First-principles data

Q: What does r2SCAN meta-GGA give for substitutional In on the Ag site (In_Ag) (4-fold site) in Al₄ZnAg₃Sr₂ (C222) (on 1 of 9 sublattice sites)?
A: The DOS within ~0.4 eV of EF is 0.421 states/eV per atom.

Q: What does HSEsol give for a (100)-oriented Mo₂WNb₃ surface (Cmmm) (4.5 Å thick film)?
A: The DOS within ~0.2 eV of EF is 0.840 states/eV per atom.